Calculated properties

formula & symmetry & method & formation energy per atom [eV per atom] \\
\hline
CaSb$_2$S$_3$O & No. 8 & HSE06 & -1.00 \\